Simulation summary

Formula  Space group  System  Theory  Result
SrRb2P2O6  C2/m, no. 12  at 300 K  DFT-r2SCAN  median free path (heat carriers) 5.9 nm
ThB2O5  C2/c  at 300 K  DFT-r2SCAN  median free path (heat carriers) 18 nm
Na2CN2  C2/m, no. 12  at 300 K  DFT-r2SCAN  median free path (heat carriers) 8.0 nm; median lifetime (heat carriers) 2.6 ps
SrNi2V2O8  R-3  at 300 K  r2SCAN+U  median free path (heat carriers) 3.0 nm; median lifetime (heat carriers) 1.4 ps
SrAl2O7B2  R-3c, no. 167  at 300 K  DFT-r2SCAN  median free path (heat carriers) 5.2 nm; median lifetime (heat carriers) 2.0 ps
K2PdS2O8  P-1, no. 2  at 300 K  DFT-r2SCAN  median free path (heat carriers) 8.6 nm; median lifetime (heat carriers) 3.7 ps
La3In5O12  Ia-3d  at 300 K  DFT-r2SCAN  median free path (heat carriers) 100 nm; median speed (heat carriers) 2.7 km/s; median lifetime (heat carriers) 36 ps
Ca(HSeO3)2·H2O  P-1, no. 2  at 300 K  DFT-r2SCAN  median free path (heat carriers) 19 nm
Ca10P6O24Se  P-3, no. 147  at 300 K  DFT-r2SCAN  median free path (heat carriers) 5.4 nm; median lifetime (heat carriers) 1.7 ps
K3LuP2O8  P21/m, no. 11  at 300 K  DFT-r2SCAN  median free path (heat carriers) 12 nm
Nd2Co(SO4)2(TeO3)2  P-1  at 300 K  r2SCAN+U  median free path (heat carriers) 19 nm; median lifetime (heat carriers) 8.0 ps
cubic Mg3P2  -  at 600 K  DFT-r2SCAN  median free path (heat carriers) 37 nm; median speed (heat carriers) 3.5 km/s; median lifetime (heat carriers) 8.7 ps
β-SrCN2  -  at 300 K  DFT-r2SCAN  median free path (heat carriers) 37 nm; median lifetime (heat carriers) 12 ps
CaC2-type YC2  -  at 600 K  DFT-r2SCAN  median free path (heat carriers) 33 nm; median lifetime (heat carriers) 6.7 ps
β-MgMoO4  C2/m  at 300 K  DFT-r2SCAN  median free path (heat carriers) 9.5 nm; median lifetime (heat carriers) 3.0 ps
UMgB2O7  Pbcm, no. 57  at 600 K  DFT-r2SCAN  median free path (heat carriers) 7.9 nm; median speed (heat carriers) 2.3 km/s